NiLiF<sub>4</sub> (No. 14)
functional: DFT-r2SCAN
crystal density: 3.89 g/cm^3
energy relative to competing phases: -1 meV per atom
cohesive energy per atom: 4.02 eV/atom

alpha-zirconium nitride iodide (No. 59)
functional: r2SCAN+D3
crystal density: 5.29 g/cm^3
energy relative to competing phases: -126 meV per atom
experimental value: density = 5.31 g/cm³ (FeOCl type, X-ray density, X-ray powder diffraction)

CuPbRb<sub>2</sub>Br<sub>6</sub> (No. 15)
functional: r2SCAN+rVV10
crystal density: 4.52 g/cm^3
energy relative to competing phases: 63 meV per atom
cohesive energy per atom: 2.98 eV/atom

magnesium perchlorate (No. 119)
functional: DFT-r2SCAN
crystal density: 2.87 g/cm^3
energy relative to competing phases: 170 meV per atom
cohesive energy per atom: 2.90 eV/atom
experimental value: Mg(ClO4)2 (P21/c): density = 2.6 g/cm³ (anhydrous)

PtMgLiP (No. 216)
functional: DFT-PBE
crystal density: 7.34 g/cm^3
cohesive energy per atom: 3.60 eV/atom
total density of states (TDOS) at E<sub>F</sub>: 0.13 per eV per atom

V<sub>4</sub>GeB<sub>4</sub>C (No. 160)
functional: DFT-r2SCAN
crystal density: 5.91 g/cm^3
energy relative to competing phases: 95 meV per atom
cohesive energy per atom: 6.13 eV/atom
total density of states (TDOS) at E<sub>F</sub>: 0.53 per eV per atom

ZnRbAs (No. 194)
functional: r2SCAN+rVV10
crystal density: 4.50 g/cm^3
energy relative to competing phases: -84 meV per atom
cohesive energy per atom: 2.43 eV/atom

IrYGe<sub>2</sub> (No. 71)
functional: DFT-r2SCAN
crystal density: 9.35 g/cm^3
energy relative to competing phases: -29 meV per atom
cohesive energy per atom: 5.63 eV/atom
total density of states (TDOS) at E<sub>F</sub>: 0.29 per eV per atom

AuTlCl<sub>2</sub> (No. 12)
functional: r2SCAN+rVV10
crystal density: 7.34 g/cm^3
cohesive energy per atom: 2.93 eV/atom

IrTaB<sub>2</sub> (No. 62)
functional: DFT-PBE
crystal density: 14.93 g/cm^3
energy relative to competing phases: 88 meV per atom
cohesive energy per atom: 7.48 eV/atom
total density of states (TDOS) at E<sub>F</sub>: 0.45 per eV per atom

IrV<sub>8</sub> (No. 148), treated as non-magnetic
functional: DFT-r2SCAN
crystal density: 8.38 g/cm^3
cohesive energy per atom: 5.22 eV/atom
total density of states (TDOS) at E<sub>F</sub>: 1.066 per eV per atom

potassium lanthanum sulfide (No. 166)
functional: DFT-PBE
crystal density: 3.41 g/cm^3
energy relative to competing phases: -147 meV per atom
cohesive energy per atom: 4.74 eV/atom

SnAgTm (No. 189)
functional: DFT-r2SCAN
crystal density: 9.60 g/cm^3
energy relative to competing phases: 20 meV per atom
total density of states (TDOS) at E<sub>F</sub>: 0.13 per eV per atom

Cs<sub>2</sub>BF<sub>4</sub>Cl (No. 140)
functional: DFT-r2SCAN
crystal density: 3.09 g/cm^3
energy relative to competing phases: 53 meV per atom
cohesive energy per atom: 4.50 eV/atom

Pb<sub>2</sub>CdCa<sub>3</sub> (No. 65), treated as non-magnetic
functional: DFT-r2SCAN
crystal density: 6.16 g/cm^3
cohesive energy per atom: 2.75 eV/atom
total density of states (TDOS) at E<sub>F</sub>: 0.37 per eV per atom

Na2NiFeO4 (P-1)
functional: DFT-r2SCAN
crystal density: 4.58 g/cm^3
energy relative to competing phases: 40 meV per atom
cohesive energy per atom: 4.41 eV/atom